Simulation summary

1. Mn2ZnGa (space group Fm-3m), (110) surface, 6.2 Å film: PBEsol (remark: doubtful: this method may have relaxed the cell to another structure than the given one) work function Φ 4.8 eV
2. (010)-oriented ordered Pb₂CdS₁.₅Se₁.₅ surface (space group C2/m), 6.2 Å film: LDA work function Φ 4.4 eV
3. RuPtP, thin (110)-oriented layer, about 8 Å thick, with Ir for the outermost Pt: HSE06 work function Φ 5.0 eV
4. (010)-oriented TiNbMoCo surface (space group Imm2), 6.4 Å film: r²SCAN work function Φ 4.4 eV
5. Pt₂Cu, thin (001)-oriented layer, about 11 Å thick, with Pd for the outermost Pt: PBEsol work function Φ 5.2 eV
6. NiSi (space group Pmmn), (100) surface, 8.8 Å film: WC work function Φ 4.8 eV; vs lab value: NiSi (Pnma): work function = 4.82 eV
7. (010)-oriented MoInO₄ surface (space group Cmmm), 13.6 Å film: PBEsol (remark: doubtful: the cell isn't fully relaxed) work function Φ 4.7 eV
8. (110)-oriented CaMgY₂ surface (space group P4/mmm), 10.6 Å film: r²SCAN work function Φ 3.1 eV
9. (112̄0)-oriented Sn₃Ge₄C surface (space group P3m1), 4.0 Å film: HSE06 work function Φ 4.5 eV
10. (110)-oriented Y₂AgSe surface (space group Cmcm), 11.7 Å film: HSE06 work function Φ 2.8 eV
11. Mg3La3PdAu2 (space group P-62m), (10-10) surface, 20.1 Å film: HSE06 work function Φ 2.9 eV
12. (112̄0)-oriented Ag₆Cu surface (space group R3̄), 3.7 Å film: r2SCAN+rVV10 work function Φ 4.4 eV
13. (100)-oriented Cu₂SnTe₃ surface (space group Imm2), 8.6 Å film: LDA work function Φ 5.2 eV
14. (112̄0)-oriented Na₂TaVSe₄ surface (space group P6̄m2), 8.6 Å film: r²SCAN work function Φ 4.3 eV
15. (101)-oriented BaFe₂Si₂ surface (space group I4/mmm), 7.6 Å film: HSE06 (remark: doubtful) work function Φ 3.2 eV
16. (101)-oriented CaLa₄N₄ surface (space group I4/m), 8.9 Å film: r²SCAN work function Φ 2.5 eV
17. Ru2GeSi (space group P21), (001) surface, 14.3 Å film: PBEsol work function Φ 4.6 eV
18. (100)-oriented PdAu₂Zn₆ surface (space group C2/m), 12.5 Å film: HSE06 work function Φ 4.1 eV
19. (001)-oriented Ta₂RuPt surface (space group C2/m), 4.8 Å film: HISS+SOC work function Φ 4.9 eV
20. (110)-oriented MgY₂Ag surface (space group P4/mmm), 13.0 Å film: PBEsol work function Φ 3.6 eV
21. (101̄1)-oriented La₂PtAl₆Si₄ surface (space group R3̄m), 10.8 Å film: PBEsol work function Φ 3.6 eV
22. (001)-oriented HfTi₄N₄ surface (space group I4/m), 8.4 Å film: r²SCAN work function Φ 2.8 eV
23. ScZrPSe (space group R3m), (11-20) surface, 7.3 Å film: PBEsol work function Φ 3.6 eV
24. CaSn2Bi2 (space group R-3m), (10-11) surface, 11.6 Å film: TM work function Φ 4.2 eV